First-principles data

Formula; Symmetry; Case; Functional; Remark; Result; lab value
trigonal Ca1 La2 Te3; #164; shear strain of +1.8% between the [0001] and [1-100] directions; r²SCAN; -; "DOS within ~0.2 eV of EF 0.452 states/eV per atom; strain energy Es 1.408 meV per atom; shear stress τ 0.746 GPa"; -
famatinite Cu3SbS4; I-42m; -2% uniaxial strain along [100]; r²SCAN; -; "DOS within ~0.2 eV of EF 0.142 states/eV per atom; strain energy Es 1.222 meV per atom; uniaxial stress (tension positive) -1.018 GPa"; -
trigonal As1 Cd1 Sb1; #156; -; mBEEF; -; "DOS within ~0.2 eV of EF 0.361 states/eV per atom; mean magnitude of the group velocity on the Fermi surface 8.378 10⁵ m/s"; -
L10 NiFe; -; ε = +3% along [100], all other strain components zero; r2SCAN+SOC; -; "DOS within ~0.2 eV of EF 0.683 states/eV per atom; max. atomic spin moment ms 2.968 μB; largest magnitude of the atomic orbital moment μL 0.049 μB"; unstrained Fe0.5Ni0.5 (alloy, Fm-3m): ordered moment = 2.54 μB (single crystal, for Fe, 300 K, disordered, neutron scattering)
tetragonal Au1 Sn2; #140; -; HSE06; doubtful: it relaxed to a cell whose proportions differ from the given one's by over 8%; DOS within ~0.2 eV of EF 0.363 states/eV per atom; -
orthorhombic mercurous iodide (HgI); #67; -; optB86b-vdW; -; "DOS within ~0.2 eV of EF 0.844 states/eV per atom; mean magnitude of the group velocity on the Fermi surface 3.221 10⁵ m/s"; -
hexagonal Au1 Cd5; #189; -; MS-B86bl; -; DOS within ~0.2 eV of EF 0.202 states/eV per atom; -
orthorhombic Al5 Rh1 Ti2; #65; -; HSE06; -; DOS within ~0.2 eV of EF 0.454 states/eV per atom; -